Formula	Symmetry	Method	Remark	Maximum zone-center phonon frequency (no LO-TO splitting) [cm⁻¹]
Ta2CrC3	C2/m	SevenNet-l3i5 (machine-learned potential)	without LO-TO splitting	734